Simulation summary

## amorphous InGaZnO4 of low density (5.53 g/cm³), O atom (bonded to 3 Ga and 1 Zn; 2.51 Å from the defect) at an O vacancy holding one H (charge -1; as H on metal; the missing O was bonded to 1 In, 1 Ga and 2 Zn; nearest metals Zn at 1.9 Å, Ga at 1.9 Å, In at 2.3 Å, Zn at 2.4 Å and Ga at 3.5 Å)
r²SCAN results
remark: not checked against measurements; a learned potential made the glass; it may ionize in a larger cell; metals trap two of the electrons, and in HSE06 such forms are almost never as stable as charge +1; without the cell's charged background, about 0.2 eV higher per unit of positive charge; with the core hole its sign may differ
initial-state O 1s core-level shift (CLS) from the mean O binding energy in the defect-free film: -0.71 eV
change in the atom's initial-state O 1s binding energy on introducing the defect: -0.07 eV